DFT results

orthorhombic Al5As5GaSb (#25); PET-OMAD-S (machine-learned potential); volume: 23.8 Å³/atom
Nb3Zr2W3 (Immm), on the lattice of Nb3V2W3; DFT (PBEsol); bulk modulus: 284 GPa
rhombohedral AlNiO3 (#161); HSE12s; largest spin moment on one atom: 1.355 μB
monoclinic C20H12I2N4O4 (#9); r2SCAN+D3(BJ); hole mass (harmonic mean over directions): 1.391 m_e